compound, symmetry, case, functional, result
Sc₂CrPt₉, P4/mmm, -, r2SCAN, D(E) averaged from about 0.4 eV below to about 0.4 eV above EF 0.808 states/eV per atom; spin polarisation in the vicinity of the Fermi level 26.72 %; largest on-site spin moment 3.352 Bohr magnetons
Zr₃Ti₃GaBi₂, P6̄2m, "(0001) biaxial strain, ε = +0.8%", r2SCAN, volume per atom 20.9 Å³ per atom
LaLuTa₂N₄O₂, Fmm2, -, mBEEF, average electron effective mass 0.46 mₑ
Hf₈Ru₃Ni, P4/mmm, -, r2SCAN, ΔEf -0.44 eV atom⁻¹